{"compound": "(100) face of MgO with no adsorbed species", "system": "recoil ejection of Mg from the surface, kick 25° from the outward normal at a random open azimuth to the Mg atom with 5 Mg-O bonds to the surface, 0.04 Å below the highest atom, 1.41 nm² cell at 0 K, single trajectory after a 16.2 eV recoil", "method": "r2SCAN molecular dynamics", "attractive force drawing Mg back to the surface after 49.93 fs [eV/Å]": 2.03, "attractive force drawing Mg back to the surface after 64.07 fs [eV/Å]": 1.35, "attractive force drawing Mg back to the surface after 80.22 fs [eV/Å]": 0.83, "attractive force drawing Mg back to the surface after 102.54 fs [eV/Å]": 0.19}